Simulation summary

Mg4MnTe4Se [I-4] was studied in r²SCAN+rVV10, where its shear modulus G equals 13.6 GPa, its modulus of elasticity in tension equals 36.7 GPa, its lateral contraction ratio ν equals 0.35, its mass density equals 3.92 g/cc, its K equals 41.6 GPa and its universal anisotropy index A^U equals 1.0.

GaLa6Sb2 [P-62m, no. 189] was studied in r²SCAN+rVV10, where its shear modulus G equals 25.3 GPa, its modulus of elasticity in tension equals 64.8 GPa, its lateral contraction ratio ν equals 0.28, its mass density equals 6.44 g/cc, its K equals 48.9 GPa and its universal anisotropy index A^U equals 0.14.